Computed values

We ran EV93 on LiBiO2 (P21/m) and found that its ε$_∞$ (isotropic average) is 4.662 and its polarization-averaged long-wavelength refractive index is 2.159.
We ran HSE06 on Al$_2$AgCuS$_2$Te$_2$ (C2, #5) (P1 configuration, 50% heteroatomic pairs) and found that its atomic volume is 24.2 Å3/atom.